| Formula | Space group | System | Method | Remark | WF [eV] |
|---|---|---|---|---|---|
| Mn6CN2 | P-31m | (11-20) surface, 7.1 Å film | HSE06 hybrid DFT | doubtful | 3.24 |
| ordered In0.25Ga0.75 | I4/mmm | (100)-oriented surface, slab thickness = 6.1 Å | HISS | - | 4.30 |
| Ti2ZnSn | I4/mmm | (100) surface, 6.0 Å film | GGA-PBEsol | - | 4.06 |
| CrPd4 | I4/m | (110) surface, 4.3 Å film | r2SCAN meta-GGA | not the ground state | 4.72 |